Within r2SCAN+U+rVV10, Co2ClF3 [#12] is found to have a hole density of states mass of 7.5 m_e, an effective density of valence states at 300 K of 5.2e+20 per cm³ and a distance to the next valence band of its spin of 0.17 eV.
Within r2SCAN meta-GGA, La2ZnAl3 [#194] is found to have a reflectance (450 nm) of 63 %, a reflectance (550 nm) of 63 %, a reflectance (633 nm) of 60 % and a reflectance (650 nm) of 61 %.
Within r2SCAN meta-GGA, FePtCu2 [#139] is found to have a net moment of 0.89 μB/atom.
Hf2SnP [R3m] was studied in r2SCAN meta-GGA, where its reflectance (450 nm) equals 48 %, its reflectance (550 nm) equals 48 %, its reflectance (633 nm) equals 49 % and its reflectance (650 nm) equals 49 %.